| Formula | Space group | Functional | Remark | Result |
|---|---|---|---|---|
| ordered Mg0.75Zn0.25Ge2 | R-3m | r2SCAN | without LO-TO splitting | maximum zone-center phonon frequency (no LO-TO splitting) 283 cm^-1 |
| Au4In7Sb | P-43m | PBEsol | - | min. optical phonon freq. at Γ (imag. as negative) 50.40 cm^-1 |
| Sr2LiO2Br | R-3m | AM05 | - | relative permittivity εr (electronic contribution, averaged over directions) 3.268; static refractive index n(0) averaged over directions 1.808; ne − no -0.115 |
| CuAuSn | I4/mmm | AM05 | - | E_form -0.13 eV/atom |